- Cu7SrO12 (space group #204), neutral Cu monovacancy (V_Cu) (4-fold site), 40-atom simulation cell: r2SCAN avg. 1NN radial relaxation around the defect (+ outward, − inward) 0.055 Å, largest displacement of a host atom 0.101 Å
- (11-20)-oriented NdRbO2 surface (space group #166), d_slab = 3.6 Å: PBEsol+SOC ionization potential 1.7 eV
- SnGaBiTe (space group #160): r2SCAN+D3(BJ) a 4.296 Å, length of lattice vector c 25.56 Å, mass per unit volume 6.401 g/cm3, avg. NN distance rNN 2.705 Å, mean interlayer d-spacing 8.520 Å
- AlGa5P6 (space group #115), Si incorporated on the Ga sublattice (Si_Ga) (site 3 of 3), 1/20 substitution: PBEsol calculated widest DOS gap near the Fermi level EF 1.131 eV, calculated electronic gap between occupied and empty levels 0.000 eV
- ordered ReSe0.5Te1.5 (space group #2), 2D form, 2 layers thick: r2SCAN+D3(BJ) cleavage energy Ecl 0.4 J/m^2
- (100)-oriented Hf3Si surface (space group #139), d_slab = 6.2 Å: SCAN+rVV10 D(E) averaged from about 0.2 eV below to about 0.2 eV above EF 1.169 states/eV per atom
- (010)-oriented Hg2MgSSe2 surface (space group #36), d_slab = 7.3 Å: r2SCAN electron affinity 4.4 eV
- (100)-oriented GaAgMg2S4 surface (space group #121), d_slab = 11.4 Å: LDA electron affinity 4.8 eV